{"compound": "Pb2GeMgTe4", "space_group": "No. 65", "system": "under 2 GPa", "method": "DFT-r2SCAN", "longest Pb–neighbour distance in the first coordination sphere [angstrom]": 3.109, "ΔV/V0 [%]": -4.031}
{"compound": "MnPb4", "space_group": "Fmmm", "system": "+1% biaxial strain in the (001) plane", "method": "DFT-r2SCAN", "remark": "not the ground state", "longest Pb–neighbour distance in the first coordination sphere [angstrom]": 3.405, "lattice strain perpendicular to the (001) planes [%]": -0.296}
{"compound": "Ni4Au2CuAgPb8", "space_group": "C2/m", "system": "at 2 GPa", "method": "DFT-r2SCAN", "longest Pb–neighbour distance in the first coordination sphere [angstrom]": 2.899, "ΔV/V0 [%]": -2.373}
{"compound": "α-PbO2", "method": "DFT-r2SCAN", "longest Pb–neighbour distance in the first coordination sphere [angstrom]": 2.240}
{"compound": "Pb4Cd2Te5Se", "space_group": "No. 12", "system": "-3% (001) biaxial strain", "method": "DFT-r2SCAN", "longest Pb–neighbour distance in the first coordination sphere [angstrom]": 3.300, "lattice strain perpendicular to the (001) planes [%]": 3.063}
{"compound": "BaZrPbO5", "space_group": "C2/c", "system": "+1% biaxial strain in the (100) plane", "method": "DFT-HSE06", "longest Pb–neighbour distance in the first coordination sphere [angstrom]": 2.054, "lattice strain perpendicular to the (100) planes [%]": -0.357}
{"compound": "beta-PbO", "space_group": "Pbcm", "system": "at 2 GPa", "method": "r2SCAN+rVV10", "longest Pb–neighbour distance in the first coordination sphere [angstrom]": 2.460, "ΔV/V0 [%]": -5.815}
{"compound": "Mg2Pb3Se3S2", "space_group": "No. 44", "method": "DFT-HSE06", "longest Pb–neighbour distance in the first coordination sphere [angstrom]": 3.210}
{"compound": "PbSiC2", "space_group": "No. 25", "method": "r2SCAN+rVV10", "longest Pb–neighbour distance in the first coordination sphere [angstrom]": 2.671}
{"compound": "PbFe4As10O22", "space_group": "No. 2", "method": "r2SCAN+rVV10", "remark": "not the ground state", "longest Pb–neighbour distance in the first coordination sphere [angstrom]": 2.908}
{"compound": "CsPbBr3", "space_group": "No. 63", "system": "+1% uniaxial strain parallel to [100]", "method": "DFT-HSE06", "longest Pb–neighbour distance in the first coordination sphere [angstrom]": 3.080, "average strain perpendicular to the loading direction [%]": -0.301}
{"compound": "PbRuO3", "space_group": "No. 11", "system": "under 6 GPa", "method": "HSE06+D3", "longest Pb–neighbour distance in the first coordination sphere [angstrom]": 2.408, "ΔV/V0 [%]": -5.868}
{"compound": "PbZrO3", "space_group": "No. 11", "system": "-1.2% uniaxial strain parallel to [010]", "method": "DFT-HSE06", "longest Pb–neighbour distance in the first coordination sphere [angstrom]": 2.324, "average strain perpendicular to the loading direction [%]": 0.256}
{"compound": "K2PbCd2Te4", "space_group": "No. 12", "system": "-2% uniaxial strain parallel to [100]", "method": "DFT-HSE06", "longest Pb–neighbour distance in the first coordination sphere [angstrom]": 3.744, "average strain perpendicular to the loading direction [%]": 0.340}
{"compound": "Pb2Zn2S3Te", "space_group": "No. 38", "method": "DFT-HSE06", "longest Pb–neighbour distance in the first coordination sphere [angstrom]": 3.397}
{"compound": "Pb3SnSe4", "space_group": "No. 12", "system": "under 2 GPa", "method": "DFT-HSE06", "longest Pb–neighbour distance in the first coordination sphere [angstrom]": 3.057, "ΔV/V0 [%]": -3.558}
{"compound": "PbSn4HgSe6", "space_group": "No. 10", "system": "+3% (010) biaxial strain", "method": "DFT-r2SCAN", "longest Pb–neighbour distance in the first coordination sphere [angstrom]": 3.147, "lattice strain perpendicular to the (010) planes [%]": -2.593}
{"compound": "ordered Sn0.5Ge0.5Pb3", "space_group": "No. 25", "system": "under 0.5 GPa", "method": "DFT-r2SCAN", "longest Pb–neighbour distance in the first coordination sphere [angstrom]": 2.980, "ΔV/V0 [%]": -1.438}
{"compound": "Pb2Ge3C", "space_group": "Cm", "system": "at 2 GPa", "method": "DFT-r2SCAN", "longest Pb–neighbour distance in the first coordination sphere [angstrom]": 2.378, "ΔV/V0 [%]": -3.025}
{"compound": "Pb5GeO8", "space_group": "No. 2", "system": "+2% (001) biaxial strain", "method": "r2SCAN+rVV10", "longest Pb–neighbour distance in the first coordination sphere [angstrom]": 2.493, "lattice strain perpendicular to the (001) planes [%]": -2.241}
{"compound": "PbSi5", "space_group": "Fmm2", "system": "at 2 GPa", "method": "DFT-r2SCAN", "longest Pb–neighbour distance in the first coordination sphere [angstrom]": 2.667, "ΔV/V0 [%]": -2.641}
{"compound": "Pb7SnS6Se2", "space_group": "No. 10", "system": "+1.5% (100) biaxial strain", "method": "DFT-HSE06", "longest Pb–neighbour distance in the first coordination sphere [angstrom]": 3.071, "lattice strain perpendicular to the (100) planes [%]": -1.013}
{"compound": "Pb6S2SeTe3", "space_group": "No. 47", "system": "+1.5% (001) biaxial strain", "method": "DFT-HSE06", "longest Pb–neighbour distance in the first coordination sphere [angstrom]": 3.222, "lattice strain perpendicular to the (001) planes [%]": -0.979}
{"compound": "Mg2Pb3S3Se2", "space_group": "No. 44", "system": "-1% (001) biaxial strain", "method": "DFT-HSE06", "longest Pb–neighbour distance in the first coordination sphere [angstrom]": 3.184, "lattice strain perpendicular to the (001) planes [%]": 0.740}